{"compound": "reaction Mo(CH2CHCH2)Cp(CO)2* → Mo(CH2CHCH2)(CO)2* + (Cp)* on Mo(110) precovered with 11.4 H per nm²", "system": "slab area 1.75 × 10⁻¹⁴ cm² per cell", "method": "harmonic transition-state theory on rev-vdW-DF2", "remark": "this method missed its lab check on clean surfaces' barriers; a lower path may have been missed; only an estimate, as no saddle converged; may be too fast, as any rise to the separated fragments isn't counted; DFT didn't follow the whole path", "log10 of the reaction probability per collision from the gas (300 °C, if the layer doesn't block it)": -7.1}